## V2SiSe4 (Pnma)
DFT (r2SCAN) results
formation energy: -0.84 eV atom⁻¹

## Cs2Zn2As2Cl (I4/mmm), (112) surface
DFT (r2SCAN) results
surface energy σ: 0.28 J/m^2

## Mn$_2$Al$_2$HfON$_4$ (No. 166)
hybrid DFT (HSE06) results
theoretical minimum direct energy gap: 2.19 eV
theoretical band-gap energy (incl. SOC): 2.16 eV

## Ni$_{11}$GaGe$_4$Si$_2$O$_{24}$ (No. 164), (0001) slab
DFT (r2SCAN) results
surface energy σ: 1.32 J/m^2

## sulvanite Cu$_3$TaTe$_4$
hybrid DFT (HSE06) results
average volume per atom: 27.4 A^3/atom

## NbTcB$_3$ (No. 63)
DFT (r2SCAN) results
formation energy: -0.63 eV atom⁻¹

## LiAsSe$_2$ (No. 166), (10$\bar{1}$4) slab
r2SCAN+rVV10 results
surface energy σ: 0.34 J/m^2

## AlBO$_3$ (No. 182)
DD-RSH-CAM results
theoretical band-gap energy: 7.73 eV

## Ba$_2$Zn$_5$O$_7$ (No. 36)
r2SCAN, of the electrons alone, at long wavelengths results
optical birefringence: 0.027
RI: 2.049

## Mn$_3$CoPd$_2$ (No. 164), (11$\bar{2}$0) slab
DFT (r2SCAN) results
surface energy σ: 1.81 J/m^2

## V2MoGe2 (P4/mbm)
DFT (r2SCAN) results
remark: the magnetic order is undecided
maximum magnetic moment on an individual atom: 0.61 μ_B
magnetisation μ$_{0M}$: 0.18 T
absolute value of the spin polarization at E$_F$: 21 %
energy gain of the FM state over the most stable alternative spin configuration: 3 meV per magnetic atom

## Ti$_4$NbN$_4$ (No. 87)
DFT (r2SCAN) results
r2SCAN electron-phonon resistivity at 300 K in the lowest-resistivity direction: 32.24 μΩ·cm
resistivity anisotropy ρ$_{max}$/ρ$_{min}$ (r2SCAN): 2.02
phonon-limited resistivity at 77 K from the Ziman formula (r2SCAN): 2.81 μΩ·cm
r2SCAN phonon-limited TCR at 300 K: 0.451 % per K
Drude mean free time of electrons at 300 K from the r2SCAN functional: 9.1 fs
ħω_p (r²SCAN): 3.73 eV

## NiCu$_2$Zn (No. 123)
DFT (r2SCAN) results
formation energy: -0.12 eV atom⁻¹

## LiSr2La3Al2Ta2O15 (R-3c)
hybrid DFT (HSE06) results
theoretical minimum direct energy gap: 5.53 eV

## Ba$_2$CeTiO$_6$ (No. 225)
DFT (PBEsol) results
total magnetic moment per atom: 0.00 μB/atom

## Sc$_2$SnS$_5$ (No. 12)
hybrid DFT (HSE06) results
theoretical band-gap energy: 1.98 eV

## LiHf$_2$ZrN$_4$ (No. 123)
DFT (r2SCAN) results
ħω_p (minimum over directions): 5.19 eV
ω$_p$ (maximum over directions): 5.24 eV
ω$_p$,a: 5.24 eV
plasma energy along the b direction: 5.24 eV
plasma frequency for light polarized along c: 5.19 eV
root-mean-square band velocity at E$_F$: 9.97 10⁵ m/s

## Se$_{11}$S (No. 3), temperature: 600, bands: hse06, carriers: holes, doping: 19
r2SCAN's bands fitted to HSE06's (with spin-orbit coupling) results
E$_{CBM}$ − E$_{VBM}$ of the bands used (HSE06+SOC): 1.64 eV

## Ca$_2$Mg$_2$Cu$_3$Zn$_{12}$ (No. 166)
DFT (r2SCAN) results
average volume per atom: 15.8 A^3/atom

## PbTi$_3$O$_7$ (No. 8)
hybrid DFT (HSE06) results
optical permittivity ε$_{opt}$: 5.20
lowest zone-centre optical mode frequency: 43 cm⁻¹
wavenumber of the highest vibrational mode at the Brillouin zone center with TO–LO splitting: 983 cm⁻¹

## CaBi2O4 (C2/c)
r2SCANh, of the electrons alone, at long wavelengths results
optical birefringence: 0.151
RI: 2.067

## NiHfO$_3$ (No. 161)
r2SCAN+U results
remark: without LO-TO splitting
top zone-centre optical mode: 751 cm⁻¹

## BaSiC (No. 216)
DFT (r2SCAN) results
calculated density: 4.01 g/cc
energy above the convex hull of competing phases: 690 meV/atom
cohesive energy: 4.46 eV atom⁻¹
Fermi-level density of states: 0.24 per eV per atom

## Cs$_2$WO$_3$(TeO$_3$) (No. 198)
hybrid DFT (HSE06) results
formation energy: -1.74 eV atom⁻¹

## Y2Te7 (Cmcm)
rev-vdW-DF2 results
formation energy: -0.83 eV atom⁻¹

## V$_2$Mo (No. 164)
phonons alone in r2SCAN, at 300 K results
r2SCAN electron mean free path at 300 K: 4.3 nm

## YTh3In2 (Fmm2)
r2SCAN, quasi-harmonic to first order results
r²SCAN orientation-averaged coefficient of linear thermal expansion at 300 K: 11.8 ppm/°C
r²SCAN mean coefficient of linear thermal expansion (CLTE) between 300 and 1000 K: 12.3 ppm/°C
Grüneisen γ (300 K, r²SCAN): 1.57
(∂P/∂T)_V at 300 K (r2SCAN): 2.16 MPa/K

## LaY3Rh3PtSbTe3 (Amm2)
DFT (r2SCAN) results
formation energy: -1.26 eV atom⁻¹

## Hf$_3$GeN (No. 63), spin-orbit: if heavy
Ziman's formula (on r2SCAN's electron-phonon coupling, with PBEsol's spin-orbit correction) results
d ln ρ$_e$-ph/dT at T = 300 K (r2SCAN, SOC-corrected where applicable): 0.383 % per K

## Cs$_2$Au$_2$Cd (No. 71)
r2SCAN+rVV10 results
average volume per atom: 32.8 A^3/atom

## HgSiO$_3$ (No. 176)
r2SCAN0 results
optical permittivity ε$_{opt}$: 2.49
lowest zone-centre optical mode frequency: -21 cm⁻¹
wavenumber of the highest vibrational mode at the Brillouin zone center with TO–LO splitting: 1107 cm⁻¹

## Ba$_2$VN$_3$ (No. 64)
G0W0@r2SCAN (with r2SCAN's spin-orbit coupling added) results
theoretical smallest direct gap from G0W0 with spin-orbit coupling: 2.57 eV
theoretical minimum direct gap minus fundamental gap from G0W0 with spin-orbit coupling: 0.00 eV